{"compound": "GaAl5N6", "space_group": "#156", "system": "neutral Al vacancy (site 1 of 5), vs. pure elements, 48 atoms/cell", "method": "r²SCAN", "formation enthalpy [eV]": 9.11}
{"compound": "Fe5Co3B4", "space_group": "#8", "system": "neutral Co vacancy (next to 4 B, 4 Co and 7 Fe), vs. pure elements, 36 atoms/cell", "method": "r²SCAN", "formation enthalpy [eV]": 1.91}
{"compound": "Hf2NbVN4", "space_group": "#8", "system": "neutral vanadium vacancy, vs. pure elements, 32 atoms/cell", "method": "HSE06", "remark": "doubtful: it includes the strain energy of another functional's geometry", "formation enthalpy [eV]": 0.95}
{"compound": "TiS2I2", "space_group": "#12", "system": "neutral S vacancy (site 1 of 2), vs. pure elements, 30 atoms/cell", "method": "r²SCAN+D3(BJ)", "formation enthalpy [eV]": 0.28}
{"compound": "TaRhNi4", "space_group": "F-43m", "system": "neutral Rh vacancy, 24-atom cell, from the pure elements", "method": "HSE06", "remark": "doubtful: it includes the strain energy of another functional's geometry", "formation enthalpy [eV]": 2.70}
{"compound": "BeCdSe2", "space_group": "P-4m2", "system": "neutral Be vacancy, 32-atom cell, from the pure elements", "method": "rev-vdW-DF2", "remark": "doubtful: it includes the strain energy of another functional's geometry", "formation enthalpy [eV]": 3.02}
{"compound": "SrRu2GeAs", "space_group": "#107", "system": "neutral Sr self-interstitial, vs. pure elements, 25 atoms/cell", "method": "PBEsol", "formation enthalpy [eV]": 4.72}
{"compound": "NbTi5O12", "space_group": "#12", "system": "neutral Ti vacancy (site 2 of 3), vs. pure elements, 36 atoms/cell", "method": "HSE06", "remark": "doubtful: it includes the strain energy of another functional's geometry", "formation enthalpy [eV]": 10.95}
{"compound": "YCoSi", "space_group": "#129", "system": "neutral Si-on-Co antisite defect, vs. pure elements, 24 atoms/cell", "method": "LDA", "remark": "doubtful: it includes the strain energy of another functional's geometry", "formation enthalpy [eV]": 0.95}
{"compound": "ordered ZnS0.625Se0.375", "space_group": "#25", "system": "neutral Se-on-S antisite defect (site 3 of 3), vs. pure elements, 32 atoms/cell", "method": "r²SCAN+rVV10+SOC", "formation enthalpy [eV]": 0.41}
{"compound": "Ti8C3N5", "space_group": "#2", "system": "neutral N-on-C antisite defect (site 2 of 2), vs. pure elements, 32 atoms/cell", "method": "r²SCAN+rVV10", "formation enthalpy [eV]": -1.78}
{"compound": "MgPt2Al", "space_group": "#139", "system": "neutral Al vacancy, vs. pure elements, 32 atoms/cell", "method": "optB88-vdW", "remark": "doubtful: it includes the strain energy of another functional's geometry", "formation enthalpy [eV]": 1.52}
{"compound": "MgCd2SSe2", "space_group": "#71", "system": "neutral Cd vacancy, vs. pure elements, 30 atoms/cell", "method": "SevenNet-l3i5 (machine-learned potential)", "formation enthalpy [eV]": 1.90}
{"compound": "La2Pd2Bi", "space_group": "#127", "system": "neutral La vacancy, vs. pure elements, 30 atoms/cell", "method": "PET-OMAD-S (machine-learned potential)", "formation enthalpy [eV]": 3.19}
{"compound": "Al3B3P4As2", "space_group": "P3m1", "system": "neutral As-on-B antisite (next to 3 As and 1 P), 48-atom cell, from the pure elements", "method": "PBEsol", "remark": "doubtful", "formation enthalpy [eV]": 1.70}
{"compound": "Sr2PtNiO6", "space_group": "#148", "system": "neutral Sr vacancy, vs. pure elements, 40 atoms/cell", "method": "LAK", "remark": "doubtful: it includes the strain energy of another functional's geometry", "formation enthalpy [eV]": 8.60}